DFT results

formula  space group  case  method  remark  calculated surface gap [eV]
C6H5Br3Se  C2/c, monoclinic  (010) slab, top layer 2 H, then 2 H, 4 C, C2H2, C2H2 and 4 C  r2SCAN+rVV10  -  1.82
Rb3NpO4(OH)2·H2O  P21/c  (001) surface, ending in Rb over O  r2SCAN  -  1.45
SnS  Cmcm, orthorhombic  (010) slab, top layer Sn, then S  r2SCAN+rVV10  -  0.85
orthorhombic KCN  Pmmn, orthorhombic  (101) slab, top layer CN, then K  r2SCAN  -  5.68
Rb3CrF7  P4/mbm, tetragonal  (100) slab, top layer Rb, then F  r2SCAN+U  -  0.94
KSrPO4  Pnma, orthorhombic  (101) slab, top layer 2 O, then K  r2SCAN  -  3.74
InAlP2  P-4m2, tetragonal  (112) slab, top layer P, then InAl  r2SCAN  -  1.56
Zn3(BO3)2  P-1, triclinic  (110) slab, top layer ZnO, then ZnO2  r2SCAN  -  2.83
Zn3TeS2  Cc, monoclinic  (010) slab, top layer ZnTeS, then Zn  r2SCAN  -  2.05
RbNbO3  P-1  (01-1) surface, ending in half a plane of Rb over O  r2SCAN  -  4.00
Rb2PuCl5  Pnma, orthorhombic  (100) slab, top layer Cl, then Cl and 2 Rb  r2SCAN+rVV10  -  0.86
Zn2P2S6  C2/m, monoclinic  (010) slab, top layer ZnS2, then P2S2  r2SCAN+rVV10  -  2.51
Bi6SiTe10  R-3m, rhombohedral  (0001) slab, top layer Te, then Bi, Te, Bi, Te, Te, Bi, Te and Si  r2SCAN+rVV10  -  0.74
Ba2YAg5S6  C2/m, monoclinic  (31-1) slab, top layer S, then Ag  r2SCAN  -  1.63
Ba3SiS5  Pnma, orthorhombic  (011) slab, top layer S, then Ba  r2SCAN+rVV10  -  3.21
olivine-type Tm2ZnS4  -  (100) slab, top layer Tm, then 2 S  r2SCAN  4f levels left out  2.43
ilmenite CoMnO3  -  (0001) slab, top layer Co, then 3 O  r2SCAN+U  -  1.51
Sr3PdIrO6  C2/c  (111) surface, ending in Sr over Sr and 2 O  r2SCAN  -  0.32
In2GeS4  Pnma, orthorhombic  (100) slab, top layer S, then Ge  r2SCAN  -  0.91
Na4Ge2Se5  P-1, triclinic  (100) slab, top layer a half layer of Na, then Se and Na  r2SCAN+rVV10  -  2.02
Sn2WO5  P21/c, monoclinic  (110) slab, top layer SnO, then O, a half layer of Sn2O2 and SnWO  r2SCAN+rVV10  -  2.21
SrCuSF  P4/nmm, tetragonal  (101) slab, top layer S, then CuF  r2SCAN  -  1.66
BiTaO4  Pnc2, orthorhombic  (010) slab, top layer O, then O and BiTa  r2SCAN  -  3.71
BiGaAl2O6  C2/c, monoclinic  (100) slab, top layer AlO2, then O  r2SCAN  -  3.00